## ScAsTe [P4/nmm], P substituting for As, 1 in 8
r2SCAN results
mean density of states in a window of roughly ±0.4 eV centred on EF: 0.304 states/eV per atom